Calculations on Sc3Ni2Ru in P4/mmm with r2SCAN yield an absorption cross section per unit volume of a small sphere in water from 400 to 700 nm of 18 μm²/μm³ and an absorption cross section per unit volume of a small sphere in water from 700 to 1350 nm of 7.2 μm²/μm³.